With PET-OMat-S (machine-learned potential), we obtain for AlAgY [P-6m2, hexagonal] an elastic Debye temperature θD of 311.7 K.
With LDA (VWN), we obtain for AsS2 [C2/m, monoclinic] a calculated band gap of 0.61 eV.